First-principles data

r2SCAN with spin–orbit coupling + Boltzmann transport with a constant relaxation time predicts that Ir₃Lu₂Si₅ (#72) (relaxed using the r2SCAN functional, c the shortest axis and b the longest) (remark: the same calculation in r2SCAN missed its lab check on Hall coefficients for a constant mean free path) has an ordinary R_H at 295 K (H ∥ a, low-field limit, negative if electron-like) of 16.5 ×10⁻¹⁰ m³/C, a normal Hall coefficient at 295 K (low field along b, negative for n-type conduction) of 0.526 ×10⁻¹⁰ m³/C, a low-field ordinary Hall coefficient R_H at 295 K for B ∥ c of 7.45 ×10⁻¹⁰ m³/C and an ordinary Hall effect (OHE) coefficient averaged over orientations at 295 K (weak field, negative for electrons) of 8.15 ×10⁻¹⁰ m³/C.
PBEsol + Boltzmann transport with a constant relaxation time predicts that LiPd (P-6m2) (r2SCAN structure) (remark: the same calculation in r2SCAN missed its lab check on Hall coefficients for a constant mean free path; so anisotropic that a polycrystal's value can lie far from the mean) has an ordinary R_H at 295 K (H ∥ a, low-field limit, negative if electron-like) of -1.22 ×10⁻¹⁰ m³/C, a low-field ordinary Hall coefficient R_H at 295 K for B ∥ c of -1.67 ×10⁻¹⁰ m³/C and an ordinary Hall effect (OHE) coefficient averaged over orientations at 295 K (weak field, negative for electrons) of -1.37 ×10⁻¹⁰ m³/C.
r2SCAN with spin–orbit coupling + Boltzmann transport with a constant mean free path predicts that Ga₇Pd₃ (#229) (relaxed using the r2SCAN functional) (remark: the same calculation in r2SCAN missed its lab check; the mean Hall coefficient's sign depends on the scattering that is assumed) has a low-field ordinary Hall constant at 295 K (positive if hole-like) of 2.36 ×10⁻¹⁰ m³/C.
r2SCAN + Boltzmann transport with electron-phonon scattering gives SnNi₄Sc (#216) (remark: this method missed its lab check on Hall coefficients for a constant mean free path) a low-field ordinary Hall constant at 295 K (positive if hole-like) of 2.69 ×10⁻¹⁰ m³/C and a phonon-limited μ_H(295 K) of 5.3 cm² V⁻¹ s⁻¹.
LAK + Boltzmann transport with a constant mean free path gives MgPd2 (Pnma) (r2SCAN structure, axes b < a < c) (remark: the same calculation in r2SCAN missed its lab check; so anisotropic that a polycrystal's value can lie far from the mean) an ordinary R_H at 295 K (H ∥ a, low-field limit, negative if electron-like) of -5.28 ×10⁻¹⁰ m³/C, a normal Hall coefficient at 295 K (low field along b, negative for n-type conduction) of -2.11 ×10⁻¹⁰ m³/C, a low-field ordinary Hall coefficient R_H at 295 K for B ∥ c of -2.13 ×10⁻¹⁰ m³/C and an ordinary Hall effect (OHE) coefficient averaged over orientations at 295 K (weak field, negative for electrons) of -3.17 ×10⁻¹⁰ m³/C.
HSE06 + Boltzmann transport with a constant mean free path gives Pd2PbBi (Cmc21) (r2SCAN structure, axes b < a < c) (remark: the same calculation in r2SCAN missed its lab check; a component's sign depends on the scattering that is assumed) an ordinary R_H at 295 K (H ∥ a, low-field limit, negative if electron-like) of -3.31 ×10⁻¹⁰ m³/C, a normal Hall coefficient at 295 K (low field along b, negative for n-type conduction) of 1.11 ×10⁻¹⁰ m³/C, a low-field ordinary Hall coefficient R_H at 295 K for B ∥ c of 1.80 ×10⁻¹⁰ m³/C and an ordinary Hall effect (OHE) coefficient averaged over orientations at 295 K (weak field, negative for electrons) of -0.134 ×10⁻¹⁰ m³/C.
HSE06 + Boltzmann transport with a constant mean free path predicts that Sr2Cu6P5 (I4/mmm) (r2SCAN structure) (remark: the same calculation in r2SCAN missed its lab check) has an ordinary R_H at 295 K (H ∥ a, low-field limit, negative if electron-like) of 20.7 ×10⁻¹⁰ m³/C, a low-field ordinary Hall coefficient R_H at 295 K for B ∥ c of 9.67 ×10⁻¹⁰ m³/C and an ordinary Hall effect (OHE) coefficient averaged over orientations at 295 K (weak field, negative for electrons) of 17.0 ×10⁻¹⁰ m³/C.
HSE06 + Boltzmann transport with a constant relaxation time gives D022 HfAl₃ (#139) (relaxed using the r2SCAN functional) (remark: the same calculation in r2SCAN missed its lab check on Hall coefficients for a constant mean free path; a component's sign depends on the scattering that is assumed) an ordinary R_H at 295 K (H ∥ a, low-field limit, negative if electron-like) of -0.551 ×10⁻¹⁰ m³/C, a low-field ordinary Hall coefficient R_H at 295 K for B ∥ c of 1.07 ×10⁻¹⁰ m³/C and an ordinary Hall effect (OHE) coefficient averaged over orientations at 295 K (weak field, negative for electrons) of -0.011 ×10⁻¹⁰ m³/C.
r2SCAN with spin–orbit coupling + Boltzmann transport with a constant mean free path gives TiZrAs (#139) (relaxed using the r2SCAN functional) (remark: the same calculation in r2SCAN missed its lab check; so anisotropic that a polycrystal's value can lie far from the mean) an ordinary R_H at 295 K (H ∥ a, low-field limit, negative if electron-like) of 11.3 ×10⁻¹⁰ m³/C, a low-field ordinary Hall coefficient R_H at 295 K for B ∥ c of 3.19 ×10⁻¹⁰ m³/C and an ordinary Hall effect (OHE) coefficient averaged over orientations at 295 K (weak field, negative for electrons) of 8.60 ×10⁻¹⁰ m³/C.
r2SCAN with spin–orbit coupling + Boltzmann transport with a constant relaxation time predicts that SnPtCa (#62) (r2SCAN cell and atomic positions, with c > a > b) (remark: the same calculation in r2SCAN missed its lab check on Hall coefficients for a constant mean free path; the mean Hall coefficient's sign depends on the scattering that is assumed) has an ordinary R_H at 295 K (H ∥ a, low-field limit, negative if electron-like) of 4.79 ×10⁻¹⁰ m³/C, a normal Hall coefficient at 295 K (low field along b, negative for n-type conduction) of -4.05 ×10⁻¹⁰ m³/C, a low-field ordinary Hall coefficient R_H at 295 K for B ∥ c of -1.29 ×10⁻¹⁰ m³/C and an ordinary Hall effect (OHE) coefficient averaged over orientations at 295 K (weak field, negative for electrons) of -0.181 ×10⁻¹⁰ m³/C.
LAK + Boltzmann transport with a constant mean free path gives LuOs3B2 (P6/mmm) (r2SCAN structure) (remark: the same calculation in r2SCAN missed its lab check; the mean Hall coefficient's sign depends on the scattering that is assumed) an ordinary R_H at 295 K (H ∥ a, low-field limit, negative if electron-like) of 0.146 ×10⁻¹⁰ m³/C, a low-field ordinary Hall coefficient R_H at 295 K for B ∥ c of 1.83 ×10⁻¹⁰ m³/C and an ordinary Hall effect (OHE) coefficient averaged over orientations at 295 K (weak field, negative for electrons) of 0.706 ×10⁻¹⁰ m³/C.
r2SCAN + Boltzmann transport with a constant mean free path gives CsCu4Se3 (P4/mmm) (r2SCAN structure) (remark: this method missed its lab check; so anisotropic that a polycrystal's value can lie far from the mean) an ordinary R_H at 295 K (H ∥ a, low-field limit, negative if electron-like) of 11.0 ×10⁻¹⁰ m³/C, a low-field ordinary Hall coefficient R_H at 295 K for B ∥ c of 8.28 ×10⁻¹⁰ m³/C and an ordinary Hall effect (OHE) coefficient averaged over orientations at 295 K (weak field, negative for electrons) of 10.1 ×10⁻¹⁰ m³/C.